Computed values

## ScAlN2 [P4/mmm], (110) surface, 8.6 Å film
PBE results
VBM depth below vacuum: 3.65 eV

## 3C-GaP
r2SCAN results
computed band gap: 1.87 eV
lab value: band gap = 2.3 eV (zincblende, 300 K)

## monoclinic In$_{2}$O$_{3}$ [No. 15], (001) surface, slab thickness = 5.3 Å
HSE06@PBE results
computed band gap: 3.05 eV
lab value: bulk In2O3 (Ia-3): band gap = 2.8 eV (indirect)

## monoclinic LaO$_{3}$Y [No. 12], (001) surface, slab thickness = 5.7 Å
MACE-MPA-0 (machine-learned potential) results
γ$_{surf}$: 0.65 J m⁻²

## trigonal Ge$_{5}$Si [No. 156], phosphorus-on-silicon substitution ($\mathrm{P_{Si}}$) (site 2 of 2), 1-in-6 replacement
LDA results
remark: doubtful: it includes the strain energy of another functional's geometry
ΔE$_{sub}$: 0.42 eV

## Hf3ZrO8 [I-42m]
HSE06@PBE results
computed largest energy gap near the Fermi level: 6.409 eV
computed energy gap between occupied and unoccupied states: 6.409 eV

## CuPt-ordered InGaSb2 [R3m], (11-20) surface, 6.8 Å film
PBE results
electron affinity (EA): 4.44 eV

## Pd2SiGe [Pmc21]
r2SCAN results
density of states within about 0.2 eV of the Fermi energy: 0.239 states/eV per atom

## monoclinic Hf$_{2}$Se$_{6}$Zr [No. 12]
PET-MAD-S 1.6+D3(BJ) (machine-learned potential) results
average volume per atom: 25.2 Å³/atom

## rhombohedral AlCu [No. 166], (10-10) surface, slab thickness = 5.6 Å
PBEsol results
WF: 4.44 eV

## monoclinic Al$_{4}$InP$_{3}$Sb$_{2}$ [No. 8]
PBE results
average volume per atom: 25.7 Å³/atom

## rock-salt CTi [No. 225], (001) surface, slab thickness = 13.0 Å
LDA results
density of states within about 0.2 eV of the Fermi energy: 0.133 states/eV per atom

## HfTa2Ge2Si4, (001) film, about 13 Å thick (on the ordered crystal's own axes)
PBEsol results
WF: 4.31 eV

## D022-Ga$_{3}$Ti, (100) surface, slab thickness = 3.8 Å
PBEsol results
γ$_{surf}$: 1.64 J m⁻²

## rhombohedral GeLuO$_{6}$ScTi [No. 146]
RPBE results
remark: doubtful: it includes the strain energy of another functional's geometry
formation energy: -2.69 eV atom⁻¹

## rhombohedral CdIr$_{2}$MgO$_{12}$Sr$_{6}$ [No. 155]
MACE-MPA-0 (machine-learned potential) results
isotropic aggregate V$_{S}$: 2.755 km s⁻¹
θ$_{D}$ from the mean sound velocity: 376.0 K

## MoGe [P213], (001) surface, 5.0 Å film
PBE results
density of states within about 0.2 eV of the Fermi energy: 0.523 states/eV per atom

## brucite H$_{2}$MgO$_{2}$ [No. 164], isolated sheet, layer count 4
TPSS results
computed minimum direct band gap: 3.584 eV

## CoNiSi$_{4}$, slab cut parallel to the (11-20) plane, roughly 9 Å in thickness, corresponding to a {110} face of the cubic parent
PBE results
density of states within about 0.2 eV of the Fermi energy: 0.391 states/eV per atom

## orthorhombic Ge$_{2}$TiV [No. 71], (100) surface, slab thickness = 7.1 Å
PBE results
nearest-neighbor distance averaged over all atoms: 2.568 angstrom
distance between the top and bottom atomic planes of the slab: 5.574 angstrom
shortest interatomic distance: 2.471 angstrom

## Ta [Im-3m], (110) surface, 13.9 Å film
PBE results
WF: 4.74 eV
lab value: work function = 4.8 eV (bcc, single crystal, (110) face, thermionic emission)

## SiO2 [P1], N substituting for O (site 5 of 8), 6.25% N
PBEsol+D3(BJ) results
total spin moment per cell: 1 Bohr magnetons
maximum atom-resolved spin moment: 0.276 Bohr magnetons

## rhombohedral O$_{3}$Rh$_{2}$ [No. 167]
optB88-vdW results
average volume per atom: 10.9 Å³/atom

## hexagonal Ge$_{2}$Pd$_{12}$Si$_{3}$Zr [No. 174]
r2SCAN results
average volume per atom: 15.0 Å³/atom